DFT results

NbFe<sub>3</sub>Al<sub>2</sub> (No. 12)
functional: r²SCAN
remark: metallic, and in good metals electrons carry most of the heat
bulk over shear modulus: 1.73
longitudinal sound speed: 5.76 km/s
transverse sound speed: 3.29 km/s
mean sound speed: 3.65 km/s
Debye temperature: 460 K
minimum lattice thermal conductivity: 1.2 W/(m K)

Rb3La3NpO8 (R-3m)
functional: r²SCAN
nearest neighbours (Np–O): 2.27 Å
nearest neighbours (La–O): 2.43 Å
nearest neighbours (Rb–O): 3.00 Å